First-principles data

Calculations on a neutral Cl vacancy in Rb2ScInCl6 (space group R-3) (30-atom cell) with HSE06 yield a mean outward relaxation of the nearest neighbours around the defect of -0.285 Å and a displacement d_max of the most displaced host atom of 1.800 Å. With r²SCAN, we obtain for Zr_Sc (q = 0) in ScZrSnC (space group #187) (32-site supercell) a mean outward relaxation of the nearest neighbours around the defect of -0.023 Å and a displacement d_max of the most displaced host atom of 0.025 Å. Calculations on V_Ba (q = 0) in BaCrNiAs2 (space group #119) (25-site supercell) with PBEsol yield a mean outward relaxation of the nearest neighbours around the defect of 0.016 Å and a displacement d_max of the most displaced host atom of 0.182 Å. With r²SCAN, we obtain for Ga_P (q = 0) (site 2 of 2) in ordered GaP0.75Sb0.25 (space group #121) (32-site supercell) a mean outward relaxation of the nearest neighbours around the defect of 0.069 Å and a displacement d_max of the most displaced host atom of 0.131 Å. Calculations on Sr_Mg (q = 0) in ordered Sr0.25Ca0.75Mg (space group #123) (32-site supercell) with r²SCAN (remark: doubtful: the result may have an error that comes from the set-up or the analysis) yield a mean outward relaxation of the nearest neighbours around the defect of 0.078 Å. Calculations on V_O (q = 0) (4-fold site) in BaMnS2O8 (space group #148) (36-site supercell) with HSE06 yield a mean outward relaxation of the nearest neighbours around the defect of -0.205 Å and a displacement d_max of the most displaced host atom of 0.208 Å. Calculations on V_Si (q = 0) in Ge5Si (space group #5) (48-site supercell) with r²SCAN yield a mean outward relaxation of the nearest neighbours around the defect of 0.189 Å and a displacement d_max of the most displaced host atom of 0.815 Å. Calculations on V_Ta (q = 0) in Ti5TaIn4 (space group #123) (40-site supercell) with r²SCAN yield a mean outward relaxation of the nearest neighbours around the defect of -0.028 Å and a displacement d_max of the most displaced host atom of 0.101 Å. With r²SCAN, we obtain for V_S (q = 0) (site 1 of 5) in MgZn5S5Se (space group #156) (36-site supercell) a mean outward relaxation of the nearest neighbours around the defect of -0.104 Å and a displacement d_max of the most displaced host atom of 0.738 Å. Calculations on V_Rh (q = 0) (8-fold site) in RuRh2NiAl4 (space group #99) (32-site supercell) with r²SCAN yield a mean outward relaxation of the nearest neighbours around the defect of -0.024 Å and a displacement d_max of the most displaced host atom of 0.035 Å. With r²SCAN, we obtain for V_Cu (q = 0) in BaMgCuAs2 (space group #119) (25-site supercell) a mean outward relaxation of the nearest neighbours around the defect of 0.232 Å and a displacement d_max of the most displaced host atom of 0.232 Å. With r²SCAN, we obtain for a neutral Y vacancy (next to 3 P and 3 S) in Y8P3S4 (space group C2/m) (30-atom cell) a mean outward relaxation of the nearest neighbours around the defect of 0.011 Å and a displacement d_max of the most displaced host atom of 0.049 Å. Calculations on a neutral O vacancy (next to 3 Ge and 1 Mg) in Mg4Sn3Ge3O16 (space group P3m1) (26-atom cell) with r²SCAN yield a mean outward relaxation of the nearest neighbours around the defect of -0.001 Å and a displacement d_max of the most displaced host atom of 0.600 Å. Calculations on V_C (q = 0) (site 1 of 2) in Ti2CN (space group #2) (24-site supercell) with r²SCAN yield a mean outward relaxation of the nearest neighbours around the defect of 0.074 Å and a displacement d_max of the most displaced host atom of 0.090 Å. With r²SCAN, we obtain for Ga_Al (q = 0) (4-fold site) in Y2Zn4GaAl3 (space group #115) (30-site supercell) a mean outward relaxation of the nearest neighbours around the defect of -0.012 Å and a displacement d_max of the most displaced host atom of 0.030 Å. Calculations on Pd_Sn (q = 0) in BaPd4SnP2 (space group #123) (32-site supercell) with r²SCAN yield a mean outward relaxation of the nearest neighbours around the defect of -0.021 Å and a displacement d_max of the most displaced host atom of 0.048 Å. Calculations on Np_Na (q = 0) in Na4NpO5 (space group #87) (30-site supercell) with PBEsol yield a mean outward relaxation of the nearest neighbours around the defect of -0.240 Å and a displacement d_max of the most displaced host atom of 0.409 Å. With r²SCAN, we obtain for a neutral Ru vacancy (site 1 of 4) in Nb3Ru7Ir2 (space group P-4m2) (48-atom cell) a mean outward relaxation of the nearest neighbours around the defect of -0.014 Å and a displacement d_max of the most displaced host atom of 0.043 Å. Calculations on S_Te (q = 0) (site 1 of 2) in Zn3STe2 (space group #186) (36-site supercell) with HSE06 yield a mean outward relaxation of the nearest neighbours around the defect of -0.225 Å and a displacement d_max of the most displaced host atom of 0.237 Å. With r²SCAN, we obtain for V_Hf (q = 0) in Sr4HfO6 (space group #167) (44-site supercell) a mean outward relaxation of the nearest neighbours around the defect of 0.190 Å and a displacement d_max of the most displaced host atom of 0.232 Å. Calculations on a neutral vanadium antisite on the Ag site in V2PdAgS4 (space group #164) (32-site supercell) with r²SCAN (remark: doubtful) yield a mean outward relaxation of the nearest neighbours around the defect of -0.019 Å and a displacement d_max of the most displaced host atom of 0.019 Å. With r²SCAN, we obtain for V_As (q = 0) (site 4 of 4) in Ga4Al3As7 (space group #5) (56-site supercell) a mean outward relaxation of the nearest neighbours around the defect of -0.283 Å and a displacement d_max of the most displaced host atom of 0.406 Å. Calculations on a neutral Mo-on-Nb antisite in NbMoO4 (space group I-4m2) (30-atom cell) with r²SCAN yield a mean outward relaxation of the nearest neighbours around the defect of 0.008 Å and a displacement d_max of the most displaced host atom of 0.078 Å. Calculations on V_Al (q = 0) (next to 5 Al, 4 Co and 4 Pt) in Co2PtNi2Al5 (space group #99) (40-site supercell) with r²SCAN yield a mean outward relaxation of the nearest neighbours around the defect of -0.036 Å and a displacement d_max of the most displaced host atom of 0.132 Å.